non-crystalline In-Zn oxide of metal composition In:Zn = 2:1, O atom (of a hydroxyl; neighbours Zn at 2.06 Å (which has 4 O), In at 2.19 Å (6 O); H at 0.995 Å; 1.0 Å from the defect) at interstitial H (charge -1; as a hydroxyl; nearest metals Zn at 2.4 Å, In at 2.8 Å, In at 2.9 Å, In at 3.0 Å and In at 3.1 Å) by HSE06 ΔSCF on r2SCAN geometries (remark: a learned potential made the glass; metals trap two of the electrons, and in HSE06 such forms are almost never as stable as charge +1; without the cell's charged background, about 0.2 eV higher per unit of positive charge) => O 1s BE shift vs. mean O BE of the defect-free film 1.12 eV
rutile GeO2, point defect Rh_Ge, charge -1, atom: O with 2 Ge at 1.84 to 1.85 Å and 1 Rh at 1.99 Å, 2.0 Å from the defect by r2SCAN ΔSCF (remark: such values missed their lab check) => O 1s binding energy shift with respect to the pristine bulk -0.78 eV, initial-state term of ΔEB(O 1s) (defective minus perfect crystal) -0.67 eV, final-state contribution to the O 1s core-level shift relative to the perfect crystal -0.11 eV
non-crystalline In–Ga–Zn oxide with [In]:[Ga]:[Zn] = 10:1:1, O atom (of a hydroxyl; neighbours Ga at 1.86 Å (which has 5 O), In at 2.24 Å (6 O); H at 0.996 Å; 1.0 Å from the defect) at interstitial H (charge +1; as a hydroxyl; nearest metals Ga at 2.4 Å, In at 2.6 Å, In at 2.8 Å, In at 2.9 Å and Zn at 3.2 Å) by LAK ΔSCF on r2SCAN geometries (remark: a learned potential made the glass; includes a lasting rearrangement of the glass; without the cell's charged background, about 0.2 eV higher per unit of positive charge) => O 1s BE shift vs. mean O BE of the defect-free film 1.62 eV
non-crystalline Ga-Zn oxide of metal composition Ga:Zn = 1:5, O atom (of a hydroxyl; neighbours Zn at 1.98 Å (which has 4 O), Zn at 2.07 Å (5 O), Zn at 2.40 Å (5 O); H at 0.977 Å; 0.98 Å from the defect) at interstitial H (charge +1; as a hydroxyl; nearest metals Zn at 2.4 Å, Zn at 2.5 Å, Zn at 2.6 Å, Zn at 2.8 Å and Zn at 2.8 Å) by r2SCAN ΔSCF (remark: a learned potential made the glass; without the cell's charged background, about 0.2 eV higher per unit of positive charge) => O 1s BE shift vs. mean O BE of the defect-free film 0.79 eV
non-crystalline In-Zn oxide of metal composition In:Zn = 1:3, O atom (neighbours Zn at 1.91 Å (which has 4 O), Zn at 2.02 Å (5 O), In at 2.07 Å (3 O); 3.0 Å from the defect) at an O vacancy holding one H (charge -1; as H on metal; the missing O was bonded to 3 In and 1 Zn; nearest metals Zn at 1.8 Å, In at 1.9 Å, Zn at 2.0 Å, In at 2.8 Å and In at 3.7 Å) by LAK ΔSCF on r2SCAN geometries (remark: not checked against measurements; a learned potential made the glass; it may ionize in a larger cell; metals trap two of the electrons, and in HSE06 such forms are almost never as stable as charge +1; includes a lasting rearrangement of the glass; without the cell's charged background, about 0.2 eV higher per unit of positive charge) => O 1s BE shift vs. mean O BE of the defect-free film -1.73 eV
nitrogen-containing SiO2 on the (001) surface of silicon, O atom (bonded to 2 Si at 1.61 to 1.65 Å with an angle of 148°; 1.9 Å from the defect's centre; 0.3 Å into the amorphous SiO2 from the interface) at a regular Si-Si bond with added H and OH (charge 0; 1.0 Å into the Si from the interface) in a stack by PBEsol ΔSCF on HSE06 geometries (remark: atoms' shifts narrowly missed their lab check; one small model of the interface) => O 1s chemical shift relative to the same atom in the absence of the defect 0.15 eV, initial-state term of ΔEB(O 1s) relative to the same atom in the defect-free model -0.02 eV, O 1s ΔBE, final-state part (with defect minus without, same atom) 0.17 eV
a-SiO2/a-InGaZnO4 stack (model 2), O atom (bonded to 2 Si at 1.64 to 1.65 Å with an angle of 113°; 3.2 Å from the defect's centre; 5.2 Å into the amorphous SiO2 from the interface) at an O vacancy with added H (charge +1; 5.7 Å into the amorphous SiO2 from the interface) in a stack by PBEsol ΔSCF on HSE06 geometries (remark: atoms' shifts narrowly missed their lab check; one small model of the interface; includes this model's interface dipole) => O 1s binding energy shift relative to the average inside the defect-free amorphous InGaZnO4 2.41 eV, O 1s initial-state shift with respect to the average binding energy in the interior of the amorphous InGaZnO4 without the defect 0.70 eV, total minus initial-state O 1s BE shift, both measured from the mean line inside the amorphous InGaZnO4 with the defect absent 1.71 eV
a-Hf0.5Zr0.5O2/a-SiO2 stack, O atom (bonded to 1 Si at 1.61 Å and 1 Zr at 1.94 Å with an angle of 136°; 2.8 Å from the defect's centre; 0.4 Å into the amorphous SiO2 from the interface) at an O vacancy (charge 0; 0.3 Å into the amorphous Hf0.5Zr0.5O2 from the interface) in a stack by PBEsol ΔSCF on HSE06 geometries (remark: atoms' shifts narrowly missed their lab check; one small model of the interface; includes this model's interface dipole) => O 1s binding energy shift relative to the average inside the defect-free amorphous Hf0.5Zr0.5O2 0.13 eV, O 1s initial-state shift with respect to the average binding energy in the interior of the amorphous Hf0.5Zr0.5O2 without the defect -0.55 eV, total minus initial-state O 1s BE shift, both measured from the mean line inside the amorphous Hf0.5Zr0.5O2 with the defect absent 0.68 eV
(0001) face of hexagonal-phase La2O3 after hydroxylation, with OH at an areal density of 10.0 nm⁻², O atom (bonded to Mo, and to La of the surface) of intact adsorbed MoO2Cl2, adsorbed at a surface density of 0.83 × 10¹⁴ per cm² by r2SCAN ΔSCF on r2SCAN+rVV10 geometries (remark: not checked against measurements; one of several forms of this termination; the surface is metastable, as it has a lower form; partly dissociated, with a bond stretched by over 18%; a bond of the surface opens; a little less sure, as it converged slowly) => chemical shift ΔEb of the oxygen 1s binding energy relative to oxygen bonded to molybdenum in MoO2Cl2 vapour -4.22 eV, final-state contribution to the O 1s core-level shift relative to O bonded to Mo in gas-phase MoO2Cl2 -1.52 eV
non-crystalline In–Ga–Zn oxide with [In]:[Ga]:[Zn] = 4:1:1, O atom (of those within 4 Å) whose 1s level changes most at an O vacancy holding one H (charge -1; with two electrons trapped on metals) by LAK ΔSCF on r2SCAN geometries (remark: not checked against measurements; a learned potential made the glass; without the cell's charged background, about 0.2 eV higher per unit of positive charge; most sites may ionize in a larger cell; some sites aren't minima in HSE06; some sites include a lasting rearrangement of the glass; most sites are probably less stable than at charge +1) => mean O 1s core-level binding-energy shift over 23 sites (relative to the O mean in the defect-free film) -0.36 eV, XPS binding-energy shift of O 1s from the oxygen average in the defect-free film (lowest value among 23 sites) -0.99 eV, O 1s core-level binding energy shift relative to the O average in the defect-free film (maximum over 23 sites) 1.03 eV, site-averaged oxygen 1s core-electron binding energy shift (ΔCEBE) for the 3 sites bonded to 2 indium and 1 zinc atoms, relative to the oxygen mean in the defect-free film -0.83 eV, mean O 1s core-level binding-energy shift over the 6 sites bonded to 3 In (relative to the O mean in the defect-free film) -0.75 eV, site-averaged oxygen 1s core-electron binding energy shift (ΔCEBE) for the 5 sites bonded to 3 indium and 1 gallium atoms, relative to the oxygen mean in the defect-free film -0.06 eV
HfO2/SiO2 gate stack on Si0.75Ge0.25(001) biaxially strained to Si, O atom (bonded to 2 Si at 1.65 to 1.66 Å with an angle of 144°; 3.3 Å from the defect's centre; 2.8 Å into the amorphous SiO2 from the SiO2/HfO2 interface nearest the channel's lower face) at a Si dangling bond (backed by two Ge and one Si) with added S (charge -1; 0.2 Å into the Si0.75Ge0.25 from the Si0.75Ge0.25/SiO2 interface at the channel's lower face) in a stack by r2SCAN ΔSCF on HSE06 geometries (remark: atoms' shifts narrowly missed their lab check; one small model of the interface; the alloy is an ordered stand-in) => O 1s chemical shift relative to the same atom in the absence of the defect -0.54 eV
HfSiO4 in I41/amd, B on Si's site next to Si on Hf's site, charge -1, atom: O with 1 B at 1.45 Å and 2 Hf at 2.11 to 2.19 Å, 1.4 Å from the defect by HSE06 ΔSCF on r2SCAN geometries (remark: such values missed their lab check) => O 1s binding energy shift with respect to the pristine bulk -0.75 eV
non-crystalline In-Zn oxide of metal composition In:Zn = 1:2, O atom (neighbours Zn at 1.98 Å (which has 4 O), In at 2.18 Å (5 O), In at 2.23 Å (6 O), Zn at 2.24 Å (3 O); 3.2 Å from the defect) at an O vacancy (charge 0; the missing O was bonded to 3 Zn; nearest metals Zn at 1.5 Å, Zn at 1.7 Å, Zn at 1.7 Å, Zn at 2.9 Å and Zn at 3.2 Å) by HSE06 ΔSCF on r2SCAN geometries (remark: not checked against measurements; a learned potential made the glass) => O 1s BE shift vs. mean O BE of the defect-free film -0.11 eV
nitrided SiO2 on 4H-SiC(11-20), O atom (bonded to 2 Si at 1.64 Å with an angle of 123°; 5.3 Å from the defect's centre; 3.8 Å into the amorphous SiO2 from the interface) at interstitial H (charge +1; at the interface) in a stack by r2SCAN ΔSCF on HSE06 geometries (remark: atoms' shifts narrowly missed their lab check; one small model of the interface) => O 1s binding energy shift relative to the average inside the defect-free amorphous SiO2 0.46 eV
cation-terminated In0.5Ga0.5As(001)/Al2O3 heterostructure, O atom (bonded to 1 Si at 1.64 Å and 1 Al at 1.91 Å with an angle of 123°; bonded to the added Si; 0.4 Å into the amorphous Al2O3 from the interface) at a Ga dangling bond (backed by two As and one O) with Si in place of the Ga (charge +1; spin moment 1 μB; 0.5 Å into the In0.5Ga0.5As from the interface) in a stack by HSE06 ΔSCF (remark: atoms' shifts narrowly missed their lab check; one small model of the interface; the alloy is an ordered stand-in; the mean of any spin-split line; the defect has rebonded away from its first site) => O 1s chemical shift relative to the same atom in the absence of the defect 1.00 eV
pristine GaAs (110) facet, O atom (bonded to 2 O) of intact adsorbed O3, adsorbed at a surface density of 0.74 × 10¹⁴ per cm² by r2SCAN ΔSCF on r2SCAN+rVV10 geometries (remark: not checked against measurements; at best metastable, as a reacted form is lower; a bond of the surface opens; less sure, as electrons probably drifted into a level that the hole pulls down) => core-level O 1s binding-energy shift relative to O bonded to 2 O in gaseous O3 -8.99 eV, core-hole screening contribution to the O 1s shift relative to O bonded to 2 O in the gas-phase O3 molecule -4.51 eV
amorphous HfO2 on amorphous In2O3, O atom (bonded to 2 Hf at 2.06 to 2.13 Å and 1 La at 2.24 Å; bonded to the added La; 2.8 Å into the amorphous HfO2 from the interface) at an O vacancy with 2 La in place of 2 Hf beside it (charge 0; 1.6 Å into the amorphous HfO2 from the interface) in a stack by r2SCAN ΔSCF on HSE06 geometries (remark: atoms' shifts narrowly missed their lab check; one small model of the interface; includes a wider rearrangement of the stack) => O 1s chemical shift relative to the same atom in the absence of the defect -0.24 eV
amorphous SiO2 bearing 2.1 trimethylsiloxy (OSiMe3) groups and 2.1 OH per nm², O atom (in O3; bonded to O, and to Si of the surface) of reacted O3 (turned into CH3O3 (with CH3 from the slab, on Si)), adsorbed at a surface density of 0.69 × 10¹⁴ per cm² by r2SCAN ΔSCF on r2SCAN+rVV10 geometries (remark: not checked against measurements; one small patch, and a learned potential made the glass; the surface is metastable, as it has a lower form; other products may be lower) => O 1s binding energy minus that of O bonded to O in gaseous O3 -4.24 eV, O 1s XPS shift, initial-state part (ref. O bonded to O in O3 gas) -2.41 eV, O 1s final-state shift with respect to O bound to O in gas-phase O3 -1.83 eV
model structure 2 for the GeO2-on-Ge(001) system, O atom (bonded to 2 Ge at 1.73 to 1.88 Å with an angle of 138°; 0.0 Å from the defect's centre; 4.4 Å into the amorphous GeO2 from the interface) at an O dangling bond (backed by one Ge) (charge -1; 4.4 Å into the amorphous GeO2 from the interface) in a stack by r2SCAN ΔSCF on HSE06 geometries (remark: atoms' shifts narrowly missed their lab check; one small model of the interface) => O 1s binding energy shift relative to the average inside the defect-free amorphous GeO2 -1.48 eV
bare amorphous HfO2, O atom (bonded to H and C, and to Hf of the surface; donating an H bond to O) of intact adsorbed EtOH, coverage 0.84 per nm² by r2SCAN ΔSCF on r2SCAN+rVV10 geometries (remark: not checked against measurements; one small patch, and a learned potential made the glass; at best metastable, as a reacted form is lower) => O 1s core-level shift relative to O bonded to H and C in gaseous EtOH -0.90 eV, initial-state part of the O 1s shift (relative to O bonded to H and C in gaseous EtOH) 1.39 eV, final-state (screening) part of the O 1s shift (relative to O bonded to H and C in gaseous EtOH) -2.29 eV
non-crystalline In-Ga oxide of metal composition In:Ga = 1:5, O atom (neighbours Ga at 1.89 Å (which has 4 O), Ga at 1.92 Å (4 O), Ga at 1.96 Å (4 O); H at 2.20 Å; 1.86 Å from the defect) at an O vacancy holding one H (charge +1; as H on metal; the missing O was bonded to 3 Ga; nearest metals Ga at 1.8 Å, Ga at 1.9 Å, Ga at 2.2 Å, Ga at 3.6 Å and Ga at 3.8 Å) by LAK ΔSCF on r2SCAN geometries (remark: not checked against measurements; a learned potential made the glass; without the cell's charged background, about 0.2 eV higher per unit of positive charge) => O 1s BE shift vs. mean O BE of the defect-free film 0.26 eV
amorphous In-Ga-Zn oxide (In:Ga:Zn = 2:1:2), O atom (of those within 4 Å) whose 1s level changes most at an O vacancy holding one H (charge +1) by HSE06 ΔSCF on r2SCAN geometries (remark: not checked against measurements; a learned potential made the glass; without the cell's charged background, about 0.2 eV higher per unit of positive charge; some sites include a lasting rearrangement of the glass) => mean O 1s core-level binding-energy shift over 21 sites (relative to the O mean in the defect-free film) 0.11 eV, XPS binding-energy shift of O 1s from the oxygen average in the defect-free film (lowest value among 21 sites) -0.49 eV, O 1s core-level binding energy shift relative to the O average in the defect-free film (maximum over 21 sites) 0.90 eV
non-crystalline Ga-Zn oxide of metal composition Ga:Zn = 2:1, O atom (neighbours Ga at 1.82 Å (which has 4 O), Ga at 1.83 Å (4 O), Zn at 2.02 Å (4 O); 2.28 Å from the defect) at an O vacancy (charge +2; the missing O was bonded to 3 Ga; nearest metals Ga at 2.3 Å, Ga at 2.4 Å, Ga at 2.7 Å, Zn at 2.9 Å and Ga at 3.1 Å) by r2SCAN ΔSCF (remark: not checked against measurements; a learned potential made the glass; includes a lasting rearrangement of the glass; without the cell's charged background, about 0.2 eV higher per unit of positive charge) => O 1s BE shift vs. mean O BE of the defect-free film 0.55 eV
TiN(111)–Hf0.5Zr0.5O2–TiN(111) sandwich structure with Hf0.5Zr0.5O2 in the orthorhombic phase, O atom (bonded to 2 Ti at 2.14 to 2.33 Å and 3 Zr at 2.22 to 2.37 Å; 2.4 Å from the defect's centre; 1.5 Å outside the electrode's outer plane that the polarization points towards) at a Ti vacancy (in the electrode's outer plane that the polarization points towards) in a stack by r2SCAN ΔSCF (remark: atoms' shifts narrowly missed their lab check; one small model of the interface; atoms move off their sites; the stack's own moments are left out) => O 1s chemical shift relative to the same atom in the absence of the defect 0.00 eV